Crystal & Functional & Result \\
\hline
Cu Σ17(530) GB with S substituted for Cu at the loose site & DFT-r2SCAN & grain boundary segregation energy per defect -0.649 eV; E$_{GB}$ 0.662 J m-2; GB expansion e$_{GB}$ 0.787 Å \\
sample 10 of the junction between amorphous Ti$_{0.50}$(Si,Ge)0.50 and the underlying Si$_{0.5}$Ge$_{0.5}$ with one S atom in an interstice of the film (site 3, coordination shell of 3 Ti, 1 Ge and 3 Si) & r2SCAN (VASP, relaxed) & segregation energy with respect to a bulk site -2.24 eV; Φ$_{Bn}$ shift 0.0126 eV; extra volume due to the impurity atom 6.14 Å³ \\
O-decorated (10$\bar{1}$2) grain boundary of Ru (interstitial site no. 1) & r2SCAN (our DFT code, on a learned potential's structure, coarse mesh) & grain boundary segregation energy per defect -1.91 eV; E$_{GB}$ -0.801 J m-2 \\
oxygen on a monolayer of Ru on Zn on Ag(111) at -2% strain & the mean of r2SCAN and BEEF-vdW & adsorption energy ΔE_O at θ = 1/4 ML -3.47 eV; differential E$_{ad}$ of O (θ from 1/4 to 1/2 ML) -3.14 eV; differential O adsorption energy from 1/2 to 1 ML -2.30 eV; ΔΦ at 1/4 ML 0.20 eV; O–surface stretching frequency at 1/4 ML 479 cm^-1; energy cost of switching the first and second atomic layers with O on the surface 0.25 eV/atom \\